Calculated properties

Q: What does PBEsol give for Ga7Te10 (R32) (at 6 GPa)?
A: The hole effective mass mh* harmonically averaged over directions is 0.922 m_0.

Task: estimate the optB88-vdW result for tetragonal hafnium(IV) silicate (No. 109).
Answer: hole effective mass mh* harmonically averaged over directions 1.838 m_0

Task: estimate the MS2 result for monoclinic MgCdW2O8 (No. 3) (+3.6% [001] uniaxial strain) (remark: doubtful).
Answer: hole effective mass mh* harmonically averaged over directions 1.827 m_0

Task: estimate the PBE+D3(BJ) result for trigonal Ca2BrI3 (No. 156).
Answer: hole effective mass mh* harmonically averaged over directions 0.762 m_0, Hill-averaged shear modulus GH 7.79 GPa, Young's modulus (Voigt–Reuss–Hill average) 19.81 GPa, single-crystal elastic constant C11 32.24 GPa and single-crystal elastic constant C12 10.05 GPa